DFT results

According to r2SCAN+rVV10, TaSn3TeS5Se2 in Pm has a formation enthalpy of -0.6 eV per atom. At the LDA level, Cd2TiO4 in P4322 (remark: doubtful: it includes the strain energy of another functional's geometry) shows a formation enthalpy of -2.1 eV per atom. According to MACE-MPA-0 (machine-learned potential), Ag₃PtCu₂Al₁₀ in Amm2 has a formation enthalpy of -0.1 eV per atom. At the rVV10 level, Bi₂S₂Te in R3̄m shows a formation enthalpy of -0.3 eV per atom. At the r²SCAN level, YAgTeS in Cmm2 shows a formation enthalpy of -1.3 eV per atom. According to HSE06, ordered Sr₀.₅Ca₀.₅Co₂Ga₂ in F222 (remark: doubtful: it includes the strain energy of another functional's geometry) has a formation enthalpy of 0.0 eV per atom. According to r²SCAN, Co₁₁Si₅ in Pm3̄m (remark: doubtful) has a formation enthalpy of -0.3 eV per atom. At the LDA level, Sc₅NO₅ in C2/m (remark: doubtful: it includes the strain energy of another functional's geometry) shows a formation enthalpy of -3.5 eV per atom. According to PET-MAD-S 1.6 (machine-learned potential), Ga₆As₅N in P31m has a formation enthalpy of -0.4 eV per atom. According to HSE06, Ca2Ag in P-62m (remark: doubtful: it includes the strain energy of another functional's geometry) has a formation enthalpy of -0.2 eV per atom. According to HSE06, Ti₈Nb in I4/mmm (remark: doubtful: it includes the strain energy of another functional's geometry) has a formation enthalpy of 0.1 eV per atom. At the PET-OMAD-S (machine-learned potential) level, Ba₆Mg₅Ag in Cmmm shows a formation enthalpy of -0.1 eV per atom. According to r2SCAN+D3(BJ), ordered SbGaS₀.₅Te₂Se₀.₅ in Cm has a formation enthalpy of -0.2 eV per atom. According to HSE06+D3(BJ), Ga₂Se₅ in C2/m has a formation enthalpy of -0.5 eV per atom. At the rev-vdW-DF2 level, Zr₂TaSe₅Te in Cm (remark: doubtful: it includes the strain energy of another functional's geometry) shows a formation enthalpy of -1.1 eV per atom. At the HSE06 level, Sr2Pd6Ga in C2/m shows a formation enthalpy of -0.7 eV per atom.